DFT results

Within HSE06, Fe replacing Zr in m-zirconium(IV) oxide (charge -2, spin 2, about C1 symmetry, nucleus: Zr with 7 O at 1.96 to 2.34 Å, 3.87 Å from the atom with the most spin) (remark: not checked against measurements) is found to have a ⁹¹Zr nuclear quadrupole coupling constant (NQCC) of -21.7 MHz and an asymmetry parameter of the electric-field-gradient (EFG) tensor of 0.68.